Simulation summary

compound; case; functional; remark; result
amorphous ternary oxide containing indium and gallium in a mole ratio of 3 to 1; "O atom (bonded to 3 In; 3.87 Å from the defect) at an O vacancy (charge +2; the missing O was bonded to 3 In and 1 Ga; nearest metals In at 2.0 Å, In at 2.0 Å, Ga at 2.2 Å, In at 2.6 Å and Ga at 3.7 Å)"; DFT (r2SCAN); "such values missed their lab check; a learned potential made the glass"; "quadrupole coupling C_Q of ¹⁷O 4.86 MHz; field-gradient asymmetry η 0.44"
amorphous oxide with a metal composition of In:Ga:Zn = 5:1:3; "O atom (bonded to 2 In, 1 Ga and 1 Zn; 3.73 Å from the defect) at interstitial H (charge -1; as a hydroxyl; nearest metals In at 2.5 Å, In at 2.6 Å, In at 2.6 Å, Ga at 2.7 Å and Zn at 3.0 Å)"; LAK on r2SCAN geometries; "such values missed their lab check; a learned potential made the glass; it may ionize in a larger cell; metals trap two of the electrons, and in HSE06 such forms are almost never as stable as charge +1"; quadrupole coupling C_Q of ¹⁷O 2.36 MHz
amorphous In-Ga-Zn oxide (In:Ga:Zn = 2:3:1); "O atom (bonded to 1 In, 2 Ga and 1 Zn; to 1 In and 2 Ga without the defect; 3.55 Å from the defect) at an O vacancy holding one H (charge +1; as H on metal; the missing O was bonded to 2 Ga and 1 Zn; nearest metals Ga at 1.7 Å, Zn at 2.2 Å, Ga at 2.2 Å, Zn at 2.8 Å and Ga at 3.2 Å)"; HSE06 on r2SCAN geometries; "such values missed their lab check; a learned potential made the glass; includes a lasting rearrangement of the glass"; quadrupole coupling C_Q of ¹⁷O 3.58 MHz
amorphous oxide with a metal composition of In:Ga:Zn = 1:2:1; "O atom (bonded to 2 Ga and 1 Zn; 2.94 Å from the defect) at an O vacancy (charge +2; the missing O was bonded to 2 In, 1 Ga and 1 Zn; nearest metals In at 2.3 Å, In at 2.5 Å, Ga at 2.5 Å, Zn at 2.5 Å and In at 3.3 Å)"; DFT (r2SCAN); "such values missed their lab check; a learned potential made the glass"; "quadrupole coupling C_Q of ¹⁷O 6.31 MHz; field-gradient asymmetry η 0.26"
amorphous ternary oxide containing indium and gallium in a mole ratio of 2 to 1; "O atom (bonded to 2 In and 1 Ga; 3.28 Å from the defect) at an O vacancy (charge 0; the missing O was bonded to 4 In; nearest metals In at 1.6 Å, In at 2.2 Å, In at 2.2 Å, In at 2.6 Å and In at 3.6 Å)"; DFT (r2SCAN); "such values missed their lab check; a learned potential made the glass; the sign means little, as η is near 1"; "quadrupole coupling C_Q of ¹⁷O 3.92 MHz; field-gradient asymmetry η 0.96"
amorphous InGaZnO4 (cooled at 270 K/ps); "O atom (bonded to 2 In and 2 Ga; 2.66 Å from the defect) at an O vacancy with one H 4.6 Å away (charge +1; as H on metal; the missing O was bonded to 1 In and 3 Zn; the metals nearest to the vacant site are Zn at 1.9 Å, Zn at 2.3 Å, In at 2.6 Å, Zn at 2.9 Å and Ga at 3.2 Å)"; LAK on r2SCAN geometries; "such values missed their lab check; a learned potential made the glass; includes a lasting rearrangement of the glass"; quadrupole coupling C_Q of ¹⁷O 3.58 MHz
amorphous oxide with a metal composition of In:Ga:Zn = 3:2:1; "O atom (bonded to 1 In, 2 Ga and 1 Zn; 3.29 Å from the defect) at an O vacancy holding one H (charge +1; as H on metal; the missing O was bonded to 2 In, 1 Ga and 1 Zn; nearest metals In at 2.0 Å, In at 2.1 Å, Ga at 2.7 Å, Zn at 2.9 Å and Zn at 3.0 Å)"; HSE06 on r2SCAN geometries; "such values missed their lab check; a learned potential made the glass"; quadrupole coupling C_Q of ¹⁷O 1.77 MHz
amorphous ternary oxide containing indium and zinc in a mole ratio of 1 to 2; "O atom (bonded to 1 In and 3 Zn; 3.97 Å from the defect) at interstitial H (charge +1; as a hydroxyl; nearest metals Zn at 2.4 Å, Zn at 2.5 Å, Zn at 2.6 Å, In at 2.7 Å and Zn at 3.0 Å)"; DFT (r2SCAN); "such values missed their lab check; a learned potential made the glass"; "quadrupole coupling C_Q of ¹⁷O 2.67 MHz; field-gradient asymmetry η 0.34"